SrCaNCl (R3̄m) | GGA-PBEsol | mean electron mass: 0.55 m_e
Tl₃ClBr₂ (P3̄m1) | GGA-PBEsol (remark: doubtful) | mean electron mass: 0.30 m_e